{"formula": "CH3CNCH* → CH2CNCH* + H* on Al/Ir-terminated IrAl(110)", "xc": "harmonic transition-state theory on rev-vdW-DF2", "remark": "this method missed its lab check on barriers", "log₁₀ of the forward rate constant kf (s⁻¹) at 200 °C": 1.9, "log₁₀ of the forward rate constant kf (s⁻¹) at 300 °C": 3.7, "log₁₀ of the forward rate constant kf (s⁻¹) at 400 °C": 5.0, "lg(k_rev/s⁻¹) at 300 °C, site-normalised, unit coverages": 5.0}
{"formula": "reaction of adsorbed Ta(CH3O)2 with adsorbed H to form adsorbed Ta(CH3O) and CH3OH on the N-terminated (10-11) surface of ε-TaN", "xc": "harmonic transition-state theory on optB88-vdW//rev-vdW-DF2", "remark": "the same calculation in rev-vdW-DF2 missed its lab check on barriers; the saddle is only one stage's, and another may be higher; DFT didn't follow the whole path", "log10 of the forward rate constant in s⁻¹ at 200 °C, per site at unit coverages": -17.1, "log10 of the forward rate constant in s⁻¹ at 300 °C, per site at unit coverages": -11.6, "log10 of the forward rate constant in s⁻¹ at 400 °C, per site at unit coverages": -7.7, "lg(k_rev/s⁻¹) at 300 °C, site-normalised, unit coverages": 4.1}
{"formula": "stack of α-In2Se3 (fourfold side down), α-In2Se3 (fourfold side up) and α-In2Se3 (fourfold side down) (bottom to top) in AbBcA BaCcB CaAbC stacking", "case": "stacking listed bottom to top, anions in uppercase", "xc": "rev-vdW-DF2 with spin-orbit coupling", "remark": "not checked against measurements", "electrostatic potential offset of layer 2 relative to layer 1 (averaged over each layer's atoms, layers labelled from the bottom) [mV]": 38.8, "electrostatic potential offset of layer 3 relative to layer 2 (averaged over each layer's atoms, layers labelled from the bottom) [mV]": -29.9}
{"formula": "InGaZnO4 with an amorphous structure", "case": "Zn atom (with a share of the trapped electrons; neighbours O at 1.99, 2.02, 2.04 and 2.19 Å; nearest metal In at 2.73 Å; 2.15 Å from the defect) at an O vacancy (charge 0; the missing O was bonded to 2 In, 1 Ga and 1 Zn; nearest metals In at 2.1 Å, Zn at 2.2 Å, In at 2.3 Å, Ga at 2.4 Å and Zn at 3.3 Å)", "xc": "r2SCAN meta-GGA", "remark": "not checked against measurements; a learned potential made the glass; with the core hole its sign may differ", "initial-state zinc 1s core-electron binding energy minus its mean value in the film without defects [eV]": 0.37, "initial-state zinc 1s core-electron binding energy minus that of the same atom without the defect [eV]": 0.86}
{"formula": "(La,Y):ZrO2, tetragonal P42/nmc, 3.12% La plus 3.12% Y cation-site substitution with compensating vacancies on 1.56% of O sites", "case": "zero stress, one Zr30LaYO63 special quasirandom structure (SQS)", "xc": "HSE06 hybrid DFT", "remark": "the same calculation in r2SCAN+rVV10 missed its lab check", "tr(ε^S)/3 (static, relative)": 49.2, "lowest eigenvalue of the clamped static dielectric tensor": 21.0, "intermediate principal static dielectric constant at constant strain": 60.0, "ε_max^S (static, largest principal value)": 66.6}
{"formula": "gaseous CClBrI2⁺", "case": "doublet, rearranged, cation of: bromochlorodiiodomethane", "xc": "ωB97X-D3(BJ)", "integrated spin density on the Br atom (Hirshfeld partitioning)": 0.00, "Hirshfeld spin density on each iodine atom": 0.49}
{"formula": "gas-phase reaction Pb(OtBu)2 → Pb(OH)(OtBu) + Me2C=CH2", "xc": "transition-state theory on r2SCAN-D4//PBE0-D3(BJ)", "remark": "not checked against measurements", "log10[k∞(200 °C)/s⁻¹]": -10.7, "log10[k∞(300 °C)/s⁻¹]": -6.5, "log10[k∞(400 °C)/s⁻¹]": -3.4}
{"formula": "the reaction CH3CNCH* + O* → CH2CNCH* + OH* on Ir(111)", "xc": "optB88-vdW//rev-vdW-DF2", "remark": "the same calculation in rev-vdW-DF2 missed its lab check", "ETS − EIS, with the reactants adsorbed separately as the initial state [eV]": 1.13}